Simulation summary

amorphous In-Ga-Zn-O (In:Ga:Zn = 4:1:1), H atom (neighbours Zn at 1.73 Å (which has 4 O); nearest O at 2.21 and 2.54 Å) at interstitial H (charge 0; as H on metal; nearest metals Zn at 1.7 Å, In at 2.7 Å, In at 2.7 Å, In at 2.8 Å and In at 3.0 Å) | LAK on r2SCAN geometries (remark: a learned potential made the glass; this form is never the stable one in HSE06) | local s spin magnetization inside the PAW sphere 0.216 electrons
gas-phase reaction MoCl5 + Si(NH2)(OSiH3)3 → Mo(NHSi(OSiH3)3)Cl4 + HCl, second reactant: a molecular model of an amino group on oxide; surface modeled: silicon oxynitride | r2SCAN-D4//ωB97X-D3(BJ) (remark: not checked against measurements) | enthalpic barrier at 298 K from infinitely separated reactants along the doublet reaction path 2.5 kJ mol⁻¹
amorphous In-Ga-Zn-O (In:Ga:Zn = 2:1:1), O atom (bonded to 2 In, 1 Ga and 1 Zn at 1.89 to 2.28 Å), pristine structure from quench run 2 | r2SCAN (remark: such values missed their lab check; a learned potential made the glass) | ¹⁷O NMR quadrupolar coupling parameter C_Q -2.00 MHz | quadrupolar asymmetry parameter ηQ 0.48
ferroelectric LiTaO3 in R3c, Sb on Ta's site, with the pure elements as reservoirs | HSE06 (remark: a hybrid suits this metal reservoir poorly; not checked against measurements) | ΔHf (EF = E_VBM + Eg/2) 5.58 eV | preferred defect charge q with the electron chemical potential at mid-gap 0.00 e | defect formation energy at the valence band maximum (q = +2) 4.36 eV | defect formation energy at the valence band maximum (q = 0) 5.58 eV | defect formation energy at the valence band maximum (q = -2) 14.62 eV